Simulation summary

| Compound | System | Theory | Isotropic ¹⁴N hyperfine coupling a [MHz] | Axial ¹⁴N hyperfine coupling b (A∥ = a + 2b) [MHz] | Quadrupole coupling eQVzz/h of ¹⁴N [MHz] | Net spin on the atom (in its Voronoi cell) [electrons] |
|---|---|---|---|---|---|---|
| beta-silicon nitride | antisite N on the Si sublattice, charge -2, spin 1/2, about C1 symmetry, nucleus: N with 1 N at 1.42 Å and 2 Si at 1.75 to 1.78 Å, 1.42 Å from the atom with the most spin | PBEsol on HSE06 geometries | -0.96 | 7.67 | 3.84 | 0.153 |